cesium silver bismuth chloride double perovskite, (001) biaxial strain, ε = -0.75% / evGW@r²SCAN / theoretical band gap E_g 4.0 eV [experiment: unstrained Cs2AgBiCl6 (elpasolite (double perovskite), Fm-3m): band gap 2.77 eV (powder, indirect)]
BeCd4S5 in I-4, tetragonal, (001) biaxial strain, ε = +2.25% / DFT-HSE06 / perpendicular strain ε_⊥ along the (001) normal -2.916 %
Fe5Pt4Pd in Pmmm, orthorhombic, under an applied pressure of 12 GPa / PBEsol+DMFT / largest screened d-shell local moment in the paramagnetic phase 2.484 μ_B / largest unscreened (instantaneous) d-shell local moment 2.744 μ_B
SrAsH in R3m, rhombohedral, (0001) biaxial strain, ε = -0.75% / DFT-r2SCAN / average volume per atom 22 Å³ per atom